DFT results

Compound; System; Theory; Remark; Result
La,Sc-codoped t-ZrO2 (P42/nmc) with 3.12% La and 3.12% Sc on the cation sublattice and 1.56% of O sites vacant for charge compensation; stress-free, one quasi-random Zr30LaScO63 cell; HSE06; "not checked against measurements; the tetragonal cell is distorted, and is tetragonal only on average"; calculated E_gap (counting any defect levels) 5.66 eV
one adsorbed Cl atom on an Au(111) substrate; -; transition-state theory on RPBE with r2SCAN+rVV10's prefactor; "the same calculation in r2SCAN+rVV10 missed its lab check on barriers; only a scale, as the barrier is under 3 kT"; "per-path rate constant for hopping in the lowest-barrier direction at 25 °C 4e+11 s⁻¹; per-path rate constant for hopping in the lowest-barrier direction at 100 °C 5.6e+11 s⁻¹; per-path rate constant for hopping in the lowest-barrier direction at 250 °C 8e+11 s⁻¹; per-path rate constant for hopping in the lowest-barrier direction at 400 °C 9.8e+11 s⁻¹"
amorphous Si3N4 with 4.3 NH2 and 4.3 NH per nm²; "band of the Si-N stretch of NH2 bonded to Si (mixed with the motion of the slab's own bonds; 4 modes per cell) at the reacting site before the step N-H* + HfCl4 → N-HfCl3* + HCl, 1.2 nm² cell"; r2SCAN+rVV10; "such values missed their lab check in r2SCAN+rVV10; one small patch, and a learned potential made the glass"; "harmonic wavenumber of the lowest mode in the band 770 cm-1; harmonic wave number of the uppermost mode in the band 839 cm-1; harmonic vibrational wavenumber for light polarised along the surface normal 810 cm-1; harmonic vibrational frequency (E ∥ surface) 789 cm-1"
C-type dysprosium(III) oxide; interstitial potassium (K_i); DD-RSH-CAM; "a lower state may be missing; the carriers may be the host's own; a further charge may be stable; this method missed its lab check"; "q_max (stable charge states) 1 e; lowest stable charge state 0.00 e"